Calculated properties

Crystal	Case	Theory	Remark	Result
W in fcc Rh: grain-boundary diffusion, Σ9 (221)[1-10] symmetric tilt	-	RPBE	the same calculation in r2SCAN missed its lab check	migration barrier of the pair of substitutional W and a vacancy on Rh sites (along [1-10]) 1.03 eV; migration barrier of the pair of substitutional W and a vacancy on Rh sites (along [11-4]) 1.13 eV; migration barrier of the W interstitial or interstitialcy (along [1-10]) 0.96 eV; migration barrier of the W interstitial or interstitialcy (along [11-4]) 1.34 eV
W diffusion along the coincidence interface of Rh(111) with Al-terminated α-Al₂O₃(0001)	near-coincidence 3:1 cell, rotated through 30°, Al₂O₃ layer under -2.2% and -2.2% in-plane strain	RPBE	the same calculation in r2SCAN missed its lab check; an idealized interface; the cell's two interfaces act on each other across the thin layer	migration barrier of the pair of substitutional W and a vacancy on Rh sites (along [-101]) 2.14 eV; migration barrier of the pair of substitutional W and a vacancy on Rh sites (along [1-21]) 2.14 eV